First-principles data

1. Co₈PdS₈ [Fm3̄m], neutral palladium vacancy, Pd-rich: r2SCAN (remark: ends as Co on Pd's site beside a vacancy of Co) change of net moment 0.1 μB
2. SiC [P6₃mc], neutral carbon vacancy, site 2b at 1/3 2/3 0.36, C-rich: r2SCAN change of net moment 0.0 μB
3. stannite Cu2ZnSiTe4 [I-42m], neutral Si vacancy, Si-rich: r2SCAN+rVV10 (remark: ends as Cu on Si's site beside a vacancy of Cu) change of net moment 0.0 μB
4. HfZrAu2 [P4mm], neutral Hf vacancy, Hf-rich: r2SCAN (remark: ends as Au on Hf's site, 3.3 Å from a vacancy of Au) change of net moment 0.0 μB
5. B11 TiAg, neutral titanium vacancy, Ti-rich: r2SCAN (remark: ends as Ag on Ti's site beside a vacancy of Ag) change of net moment 0.0 μB
6. PtAu [P3̄m1], neutral platinum vacancy, Pt-rich: r2SCAN (remark: ends as Au on Pt's site beside a vacancy of Au) change of net moment 0.0 μB
7. TaW₇ [Im3̄m], neutral tantalum vacancy, Ta-rich: r2SCAN (remark: ends as W on Ta's site beside a vacancy of W) change of net moment 0.0 μB
8. Mg₂TiIr₅B₂ [P4/mbm], neutral magnesium vacancy, Mg-rich: r2SCAN (remark: ends as Ti on Mg's site beside a vacancy of Ti) change of net moment 0.0 μB
9. TaNiGe [Pnma], neutral germanium vacancy, Ge-rich: r2SCAN (remark: ends as Ni on Ge's site, 4.4 Å from a vacancy of Ni) change of net moment 0.0 μB
10. Cu₂MgSiTe₄ [I4̄2m], neutral silicon vacancy, Si-rich: r2SCAN+rVV10 (remark: ends as Cu on Si's site, 4.2 Å from a vacancy of Cu) change of net moment 0.0 μB
11. Fe3PtN [Pm-3m], neutral Pt vacancy, Pt-rich: r2SCAN (remark: ends as Fe on Pt's site beside a vacancy of Fe) change of net moment 0.2 μB
12. Hf₆NiGa₂ [P6̄2m], neutral gallium vacancy, Ga-rich: r2SCAN (remark: ends as Ni on Ga's site, 4.8 Å from a vacancy of Ni) change of net moment 0.0 μB
13. Fe₆GaSi [P4/mmm], neutral gallium vacancy, Ga-rich: r2SCAN (remark: ends as Fe on Ga's site, 4.5 Å from a vacancy of Fe) change of net moment 1.3 μB
14. Ru₃Al₂B₂ [Cmmm], neutral aluminum vacancy, Al-rich: r2SCAN (remark: ends as B on Al's site, 3.9 Å from a vacancy of B) change of net moment 0.0 μB
15. Mo₃Al₂C [P4₁32], neutral molybdenum vacancy, Mo-rich: r2SCAN (remark: ends as Al on Mo's site, 4.8 Å from a vacancy of Al) change of net moment 0.0 μB
16. Pt₂Si₃ [P6₃/mmc], neutral platinum vacancy, Pt-rich: r2SCAN (remark: ends as Si on Pt's site beside a vacancy of Si) change of net moment 0.0 μB
17. NbFeSb [F4̄3m], neutral antimony vacancy, Sb-rich: r2SCAN (remark: ends as Nb on Sb's site beside a vacancy of Nb) change of net moment 1 μB
18. β-Mn₃Al₉Si, neutral silicon vacancy, Si-rich: r2SCAN (remark: ends as Al on Si's site, 4.3 Å from a vacancy of Al) change of net moment 0.3 μB
19. Sr₂Bi₂O₂Se₃ [C2/m], neutral strontium vacancy, Sr-rich: r2SCAN (remark: ends as Bi on Sr's site beside a vacancy of Bi) change of net moment 0.0 μB